Calculations on ML TaOCl2 (structure type: NbOI2) (relaxed from a polar start) with r2SCAN+rVV10 (remark: it has no polar well) yield a repeat distance along the metal-oxygen chains of 3.832 Å, a lattice vector length along the halogen-bridged axis of 6.618 Å and a M–M bond alternation across the halogen bridges, long minus short of 0.839 Å.